{"compound": "the gas-phase ion-pair formation e⁻ + BH2Me → BH2⁺ + CH3⁻ + e⁻", "method": "r2SCAN-D4//ωB97X-D3(BJ)", "remark": "not checked against measurements", "E_th (thermochemical, 0 K) [eV]": 12.88}
{"compound": "the gas-phase dissociative ionization e⁻ + CH2NMe2 → MeN=CH2⁺ + CH3 + 2 e⁻", "system": "parent molecule: dimethylaminomethyl radical", "method": "CCSD(T)//ωB97X-D3(BJ)", "remark": "not checked against measurements", "E_th (thermochemical, 0 K) [eV]": 9.87}
{"compound": "gas-phase dissociative electron attachment e⁻ + Mo(tBu)F5 → Mo(tBu)F4⁻ + F", "method": "PBE0-D3(BJ)//ωB97X-D3(BJ)", "remark": "not checked against measurements", "E_th (thermochemical, 0 K) [eV]": 0.62}
{"compound": "the gas-phase dissociative ionization e⁻ + PMe2(NHMe) → PMe(NHMe) + CH3⁺ + 2 e⁻", "method": "B2GP-PLYP-D3(BJ)//ωB97X-D3(BJ)", "remark": "not checked against measurements", "E_th (thermochemical, 0 K) [eV]": 12.61}